When Sr3Mg2CdZn3Sb6 in P31m is calculated with r2SCAN, the density is 5.18 g/cm³, the energy above competing phases is 13 meV/atom and the cohesive energy is 2.68 eV/atom.
We ran r2SCAN on Si3BAs5 in C2/m and found that its density is 3.94 g/cm³, its energy above competing phases is 89 meV/atom and its cohesive energy is 3.88 eV/atom.
When cinnabar-type mercury selenide in P3_121 is calculated with r²SCAN+rVV10, the density is 8.83 g/cm³, the energy above competing phases is -157 meV/atom and the cohesive energy is 1.96 eV/atom. In experiments on HgSe (F-43m), the cohesive energy is 1.82 eV per atom (298 K). In experiments on HgSe (cubic, F-43m), the density is 8.21 g/cm³ (298 K).
We ran PBEsol on Li5Ge3Sb in Amm2 and found that its density is 4.03 g/cm³ and its states at Fermi level is 0.30 per eV per atom.
When NiSc4N3 in P4/nmm is calculated with r2SCAN, the density is 4.64 g/cm³, the energy above competing phases is 59 meV/atom, the cohesive energy is 6.07 eV/atom and the states at Fermi level is 0.30 per eV per atom.
We ran r²SCAN+rVV10 on Na4InGa3Bi2Sb14 in Pm and found that its density is 5.66 g/cm³, its energy above competing phases is 22 meV/atom and its cohesive energy is 2.72 eV/atom.
When LiSr4CeCd4As7 in R3m (non-spin-polarized) is calculated with r2SCAN, the density is 5.49 g/cm³ and the cohesive energy is 3.21 eV/atom.
When CsTl3Sn4S6 in P-1 is calculated with r²SCAN+rVV10, the density is 5.77 g/cm³, the energy above competing phases is 10 meV/atom and the cohesive energy is 3.47 eV/atom.
We ran r2SCAN on TiNb2 in Fd-3m and found that its density is 6.90 g/cm³, its energy above competing phases is 222 meV/atom, its cohesive energy is 5.60 eV/atom and its states at Fermi level is 1.33 per eV per atom.
When BeZnSn2As4 in I-4 is calculated with r2SCAN, the density is 5.35 g/cm³, the energy above competing phases is 5 meV/atom and the cohesive energy is 3.14 eV/atom.
When Li3MgSbO5 in P-1 is calculated with r2SCAN, the density is 4.35 g/cm³ and the cohesive energy is 4.53 eV/atom.
We ran r²SCAN+U on Sr2MoO4 in Immm and found that its density is 5.56 g/cm³, its energy above competing phases is 6 meV/atom and its states at Fermi level is 0.10 per eV per atom.
We ran PBEsol on Ca2Ag6B in Fm-3m and found that its density is 7.45 g/cm³ and its states at Fermi level is 0.45 per eV per atom.
We ran PBEsol on ScAsS in P3m1 and found that its density is 4.19 g/cm³, its energy above competing phases is 81 meV/atom and its states at Fermi level is 0.30 per eV per atom.
We ran r²SCAN+rVV10 on RbTe2 in I4/mmm and found that its density is 4.74 g/cm³, its energy above competing phases is 63 meV/atom, its cohesive energy is 2.60 eV/atom and its states at Fermi level is 0.28 per eV per atom.
We ran r2SCAN on Gd3YO6 in Ia-3 and found that its density is 7.02 g/cm³, its energy above competing phases is 0 meV/atom and its cohesive energy is 7.08 eV/atom.
When Ti2SiTe2 in R-3m is calculated with optB86b-vdW, the density is 5.71 g/cm³, the energy above competing phases is 116 meV/atom and the states at Fermi level is 0.44 per eV per atom.
When beryllium tungstate in I4_1/a is calculated with r²SCAN+U, the density is 8.42 g/cm³ and the energy above competing phases is 159 meV/atom.
When LiAl2AsSe2 in I-4m2 is calculated with r²SCAN+rVV10, the density is 3.58 g/cm³, the energy above competing phases is 18 meV/atom and the cohesive energy is 3.95 eV/atom.
We ran r2SCAN on CsTaW2N6 in I4_1/amd and found that its density is 5.25 g/cm³, its energy above competing phases is 52 meV/atom and its cohesive energy is 6.02 eV/atom.
We ran r2SCAN on ZrW2N4 in P-31m and found that its density is 10.71 g/cm³, its energy above competing phases is 110 meV/atom, its cohesive energy is 6.85 eV/atom and its states at Fermi level is 0.06 per eV per atom.
When MgBeTe2 in I-42d is calculated with r²SCAN+rVV10, the density is 4.37 g/cm³, the energy above competing phases is 38 meV/atom and the cohesive energy is 3.38 eV/atom.
We ran r2SCAN on Na3GaV2O4 in R-3m and found that its density is 4.08 g/cm³, its energy above competing phases is 64 meV/atom, its cohesive energy is 4.57 eV/atom and its states at Fermi level is 0.23 per eV per atom.
When Ca2Mg(CO3)3 in P2_12_12_1 is calculated with r2SCAN, the density is 2.61 g/cm³, the energy above competing phases is 35 meV/atom and the cohesive energy is 5.95 eV/atom.